Computed values

Ni12ZnSn3 (P4/mmm, tetragonal) by DFT (r2SCAN) => heat of formation -0.12 eV per atom
ScNi2In2 (P-3m1, trigonal) by DFT (r2SCAN) => unscreened Drude plasma frequency ħω_p 4.43 eV, minimum Drude plasma frequency over polarization directions 3.81 eV, position of the lowest plasmon resonance 12.95 eV, solar absorptance αs (opaque) 49 %, daylight transmittance of a 10 nm film 28 %, spectral width of the hyperbolic regime 0.00 eV